formula & space group & case & method & remark & result \\
\hline
short-circuited Mo(110)/wurtzite Al$_{0.67}$Sc$_{0.33}$N(0001)/Mo(110) capacitor & - & 8 cation planes thick, ordered alloy with zigzag chains of the rarer cation, bcc Mo strained to fit the film, abrupt single-domain model, with W in place of the metal of the electrode's first plane at its top interface, polarized toward the top interface & PBEsol on r²SCAN+rVV10 geometries & not checked against measurements & out-of-plane electric field E$_{film}$ (negative if opposed to the polarization P) 2.2 MV/cm \\
reduced-density amorphous InGaZnO$_{4}$ (ρ = 5.24 g cm⁻³) & - & O atom (bonded to 2 In and 1 Ga; 3.48 Å from the defect) at interstitial H (charge -1; as a hydroxyl; nearest metals Zn at 2.6 Å, In at 2.7 Å, Ga at 3.4 Å, Ga at 3.5 Å and Zn at 3.6 Å) & r²SCAN & not checked against measurements; a learned potential made the glass; metals trap two of the electrons, and in HSE06 such forms are almost never as stable as charge +1; includes a lasting rearrangement of the glass; without the cell's charged background, about 0.2 eV higher per unit of positive charge; with the core hole its sign may differ & initial-state contribution to the O 1s binding energy shift from the average over O atoms in the defect-free film 0.08 eV; initial-state O 1s core-level binding energy shift relative to the same atom in the defect-free structure 0.20 eV \\
carbon & Fd$\bar{3}$m, No. 227 & Be$_{\mathrm{C}}$–S$_{\mathrm{C}}$ complex, charge -1, spin 1/2, about Cs symmetry, nucleus: Be with 3 C at 1.61 Å and 1 S at 1.76 Å, part of the defect, 1.76 Å from the atom with the most spin & r²SCAN on HSE06 geometries & - & A$_{iso}$(⁹Be) 1.88 MHz; ⁹Be dipolar HFC constant A$_{dip}$ (A∥ = A$_{iso}$ + 2A_dip) -0.29 MHz; ⁹Be quadrupole coupling constant 1.72 MHz; N↑ − N↓ in the atom's Voronoi cell 0.002 electrons \\
Ti on W's site in free-standing monolayer 2H-WTe2 & - & - & dielectric-dependent range-separated hybrid r²SCAN & - & preferred charge state when the Fermi level lies at the middle of the band gap -1 e; highest stable charge state 1 e; stable charge state, min. -2 e \\
ferroelectric orthorhombic hafnia & - & C$_{\mathrm{O}}$–Sr$_{\mathrm{Hf}}$ complex, charge +1, at a 3-fold site of O, C1 symmetry, local vibrational mode: the highest of 2 & r²SCAN & its lab check passed, but had no case like this & change in harmonic wavenumber when the defect's carbon-12 atom is replaced by carbon-13 -26.2 1/cm; Δω$_{harm}$ (¹⁶O → ¹⁸O at an O site 1.39 Å from the defect C) -15.9 1/cm \\
TaSi2 & P6222 & Be migration by the vacancy mechanism, on Si's site, paired with a vacancy of Si & r²SCAN & this method missed its lab check & E$_{a}$ for diffusion at constant c$_{v}$ 1.03 eV \\
a-SiO$_{2}$ surface at a coverage of 4.1 OH/nm² & - & band of the antisymmetric C-H stretch of CH3 bonded to O (the lower in wavenumber of 2 such; one mode per cell) at the reacting site after the step O-H* + O-Hf(OMe)3* → (O)2Hf(OMe)2* + MeOH (earlier: Hf(OMe)4 monomer binds at O-H and loses OMe as MeOH), cell area 1.5 nm² & rev-vdW-DF2 & one small patch, and a learned potential made the glass; the product may have lower forms & avg. bond length (stretching bonds) 1.109 angstrom \\
oxygen interstitial close to the amorphous Al$_{2}$O$_{3}$/amorphous In$_{3}$GaZn$_{2}$O$_{8}$ interface & - & 7.3 Å inside amorphous In$_{3}$GaZn$_{2}$O$_{8}$ from interface 2, 1×In + 1×O + 1×Zn bonding in charge state +2, 2×In + 2×Zn in charge state -2 & HISS & one site in one model; a metastable level in HSE06; the glass itself may hold the carrier; the same calculation in HSE06 missed its lab check & thermodynamic charge-state transition energy (0/-1) measured from the valence band top of amorphous In$_{3}$GaZn$_{2}$O$_{8}$ 2.57 eV \\
interstitial H near the interfaces of Hf$_{0.5}$Zr$_{0.5}$O$_{2}$ over SiO$_{2}$ on Si(001) & - & depth 0.6 Å in the amorphous SiO$_{2}$, from interface 2 (the first interface between SiO$_{2}$ and Hf$_{0.5}$Zr$_{0.5}$O$_{2}$), 1 O neighbours in charge state +1, 1 Hf in charge state -1 & HISS & one site in one model; the H stays a proton, with its electrons on the stack's own atoms; its depth differs with its charge; the same calculation in HSE06 missed its lab check & defect effective U parameter centered on charge state 0 -1.71 eV \\
gaseous ZrCl3(O2CH) & - & name: trichloro(formato)zirconium & CCSD(T)//ωB97X-D3(BJ) & not checked against measurements & vertical ionization potential 11.61 eV; adiabatic IP 10.69 eV; vertical electron affinity (VEA) 0.94 eV; adiabatic electron affinity E$_{ea}$ 1.42 eV; anion VDE 1.92 eV \\
amorphous Ga-Zn oxide (Ga:Zn = 1:5) & - & Zn atom (bonded to 3 O; to 4 O without the defect; 1.68 Å from the defect) at an O vacancy (charge 0; the missing O was bonded to 4 Zn; nearest metals Zn at 1.6 Å, Zn at 1.7 Å, Zn at 1.7 Å, Zn at 2.0 Å and Zn at 3.1 Å) & LAK on r²SCAN geometries & such values missed their lab check; a learned potential made the glass; the sign means little, as η is near 1 & nuclear quadrupole coupling constant C_Q of ⁶⁷Zn 16.8 MHz \\
polar orthorhombic (Pca21) HfO2 with N on 3.12% of the anion sites and compensating vacancies on 1.56% of the O sites & - & (001) film at 0% biaxial strain, Hf32O61N2 cell & r²SCAN+rVV10 & - & mean Bader net atomic charge on hafnium 2.71 e; mean Bader net atomic charge on oxygen -1.37 e; mean Bader net atomic charge on nitrogen -1.74 e \\
In on Nb's site in amorphous Ni60Nb40 & - & mean over sites & RPBE on r²SCAN geometries & not checked against measurements; a learned potential made the glass; only 2 sites gave a value; sites were chosen for an easy hop of the host's atom & binding energy of the solute–V_Nb pair at neighbouring sites (positive = bound) 0.10 eV; migration energy for exchange with a neighbouring Nb vacancy 0.41 eV \\
F on O's site in amorphous In-Zn oxide (In:Zn = 1:2) & - & at an O site originally bonded to Zn at 1.96 Å, Zn at 2.03 Å, In at 2.06 Å, In at 2.46 Å & HSE & a learned potential made the glass; not checked against measurements; one site in one model & Fermi level, counted upwards from the conduction band minimum, at which the ion takes two electrons and parts into a neutral O vacancy and a distant ion (charge +1) 0.69 eV \\
the aqueous oxidation of the Si-Si bond of SiH(OH)2-SiH3 (a cluster model of silicon) by H2O2 with F⁻ & - & 3 further explicit waters, etchant at 1 mol/L, its parts already together, multistep oxidation & DLPNO-CCSD(T)/CBS//B3LYP-D4 plus ωB97M-V/SMD solvation & this method missed its lab check & Δ‡G at 25 °C (greatest increase from the reactants or any preceding local minimum) 58.1 kJ mol⁻¹; log₁₀(k$_{TST}$/s⁻¹) per bond (25 °C, [preassociated etchant] = 1 M) 2.6 \\
a-In–Ga–Zn–O with cation ratio In:Ga:Zn = 5:1:3 & - & O atom (bonded to 2 In and 2 Zn; 3.54 Å from the defect) at interstitial H (charge +1; as a hydroxyl; nearest metals Zn at 2.4 Å, Ga at 2.4 Å, In at 2.4 Å, In at 2.5 Å and Zn at 2.6 Å) & HSE06 on r²SCAN geometries & such values missed their lab check; a learned potential made the glass & ¹⁷O C_Q -2.07 MHz \\